Compound; Space group; Case; Method; one-dimensional root-mean-square displacement of tellurium at 0 K (HSE06) [Å]; one-dimensional root-mean-square displacement of tellurium at 298 K (HSE06) [Å]
tetragonal TcReTiTe; No. 129; element: Te; harmonic phonons in HSE06 (as a correction to r2SCAN's); 0.0295; 0.054